Formula; System; Theory; Length of the new Si-Br bond in the product (shorter of two) [Å]; Length of the new Si-Br bond in the product (longer of two) [Å]
H-covered Si(110) with one adatom bound to each topmost Si; etch step (*Si)(*SiH)2SiH + Br2(g) → (*SiH)2SiHBr + *SiBr (Br2 breaking the Si-Si back bond), 1.25 nm² supercell; r²SCAN+rVV10; 2.27; 2.27